Calculated properties

| formula | case | theory | remark | result |
|---|---|---|---|---|
| amorphous InGaZnO4 | Ga atom (bonded to 4 O; 3.18 Å from the defect) at an O vacancy (charge 0; the missing O was bonded to 1 Ga and 2 Zn; nearest metals Ga at 1.5 Å, Zn at 1.5 Å, Zn at 2.2 Å, Ga at 3.2 Å and Ga at 3.6 Å) | r²SCAN | not checked against measurements; a learned potential made the glass; with the core hole its sign may differ | initial-state Ga 1s binding-energy shift (relative to its element's mean in the defect-free film) 0.16 eV; initial-state Ga 1s binding-energy shift (relative to the same atom without the defect) -0.09 eV |
| amorphous SiO2 surface with an OH density of 4.1 nm⁻² | reaction [C4H9O3P]H* + Ru(EtCp)(dmpd) → [C4H9O3P]Ru(EtCp)* + Hdmpd (Ru(EtCp)(dmpd) = (2,4-dimethylpentadienyl)(ethylcyclopentadienyl)ruthenium) at a full inhibitor layer of butylphosphonic acid (bound by BuPO3H2 + OH* → PC4H10O3* + H2O; 3.4 per nm²), 1.45 nm² periodic slab model | HSE06-D3(BJ)//r²SCAN+rVV10 | not checked against measurements; a higher saddle may lie on the way; an unconfirmed saddle; one patch of a glass that a learned potential made; the slab has a lower form | transition-state energy (relative to the separated reactants) 0.88 eV; activation barrier (from the adsorbed state) 1.74 eV |